Calculated properties

InAlP2 (Pmc21), (010) surface, 20.8 Å film by GGA-PBEsol → E_vac − E_VBM 5.3 eV
Cd₂Zn₃S₄Te (R3m, rhombohedral) by Stillinger-Weber (force field) (remark: without LO-TO splitting) → highest phonon wavenumber at q = 0 (without LO–TO splitting) 444 1/cm
InGa₂AlAs₄ (P-4m2, tetragonal), Cd atom occupying an In lattice site (CdIn), 1 of 4 replaced by PW91 (remark: doubtful) → net spin magnetic moment per cell 0.000 μ_B, highest spin moment of any atom 0.000 μ_B
Mn3Pt (P63/mmc), (10-10) surface, 8.9 Å film by r²SCAN (remark: doubtful) → γ_surf 2.7 J/m²
Ru₂CoNi (Pmmm, orthorhombic), Fe atom occupying a Ru lattice site (FeRu), 25% Fe doping by r²SCAN → D(E) averaged from about 0.4 eV below to about 0.4 eV above EF 1.056 states/eV per atom, degree of spin polarisation around EF -1.31 %, net spin magnetic moment per cell 9.656 μ_B, highest spin moment of any atom 3.148 μ_B
Sn₂Ge₂Te₅Se₃, 2D form by r2SCAN+D3(BJ) (remark: doubtful: it includes the strain energy of another functional's geometry) → formation energy 0.0 eV per atom
TiGe₂O₆ (C2, monoclinic), (001) face, 17.3 Å thick layer by r²SCAN → electron affinity (EA) 4.0 eV
Pt₂CuAl₂ (P3m1, trigonal), Co atom occupying a Pt lattice site (CoPt) (next to 5 Al, 3 Cu and 3 Pt), 1 of 12 replaced by GGA-PBEsol → a-axis lattice constant 4.144 Å, c-axis length 5.139 Å, mean dopant-site bond length (CN = 11) 2.546 Å, per-atom volume change ΔV/V0 -1.453 %
LaY₂TaO₇ (Cmcm, orthorhombic) by GGA-PBEsol → mh* (harmonic average over directions) 1.889 mₑ
CdMg₂ZnO₄ (Pm, monoclinic), neutral Cd self-interstitial (Cdᵢ), 32-atom supercell, referenced to the pure elements by r2SCAN+D4 (remark: doubtful: it includes the strain energy of another functional's geometry) → ΔEf 3.4 eV
GeBi₃SbTe₇ (P3m1, trigonal), neutral Bi-on-Te antisite defect (BiTe) (site 2 of 7), 36-atom supercell, referenced to the pure elements by r2SCAN+rVV10 (remark: doubtful) → ΔEf 1.5 eV
hexagonal Gd₂O₃ (P-3m1, trigonal), (0001) face, 17.5 Å thick layer by GGA-PBE (remark: doubtful: it includes the strain energy of another functional's geometry) → γ_surf 0.6 J/m²
NaYS2 (R-3m), (11-20) surface, 7.9 Å film by rSCAN (remark: doubtful: it includes the strain energy of another functional's geometry) → γ_surf 0.9 J/m²
BAlAs₂ (P-4m2, tetragonal), neutral As-site vacancy (VAs), simulation box of 32 atoms by GGA-PBE → average displacement of first-nearest-neighbor atoms away from the defect site -0.002 Å, greatest distance moved by any host atom 0.503 Å
Ga3NAs2 (P3m1), Se substituting for As (site 1 of 2), 1 in 8 by GGA-PBE (remark: doubtful: it includes the strain energy of another functional's geometry) → ΔE_sub -0.5 eV
SnSiO₄ (I-4, tetragonal), Ag atom occupying a Si lattice site (AgSi), 1 of 5 replaced by r²SCAN → net spin magnetic moment per cell 1 μ_B, highest spin moment of any atom 0.173 μ_B
ZrSeF2 (P4/mmm), neutral Zr vacancy, 32-atom cell by HSE06@PBE → calculated largest spacing between adjacent energy levels near the Fermi level 2.326 eV, calculated electronic gap between occupied and empty levels 2.326 eV
VReSe₃S, 2D form by DFT-LDA (remark: doubtful) → E_vac − E_VBM 5.3 eV
AlB₂N₂P (Imm2, orthorhombic) by GGA-PBEsol → calculated bandgap 0.0 eV
fcc Mg, neutral monovacancy (VMg), simulation box of 27 atoms by RPBE → D(E) averaged from about 0.4 eV below to about 0.4 eV above EF 0.515 states/eV per atom
diamond-cubic Ge (Fd-3m, cubic) by DFT-LDA → D(E) averaged from about 0.4 eV below to about 0.4 eV above EF 0.033 states/eV per atom, polycrystalline shear modulus in the Voigt-Reuss-Hill approximation 47.59 GPa, aggregate Young's modulus Y (VRH) 115.9 GPa, elastic constant C11 114.7 GPa, elastic constant C12 45.45 GPa, elastic constant C44 58.90 GPa; vs expt.: shear modulus 54.8 GPa, Young's modulus 132 GPa, C11 128.9 GPa (cubic, single crystal), C12 48.3 GPa (single crystal, 298 K, adiabatic), C44 67.7 GPa (diamond structure, 298 K)
YAl₃N₄ (Cm, monoclinic), C atom occupying a N lattice site (CN) (site 3 of 8), 6.25% C doping by HSE06@PBE (remark: doubtful) → calculated largest spacing between adjacent energy levels near the Fermi level 1.612 eV
monoclinic ZrO₂, (001) face, 7.8 Å thick layer by GGA-PBE → electron affinity (EA) 3.3 eV; vs expt.: ZrO2 (phase not stated): electron affinity 2.5 eV
YSc (P-6m2, hexagonal), (11-20) face, 5.2 Å thick layer by DFT-LDA → work function 3.1 eV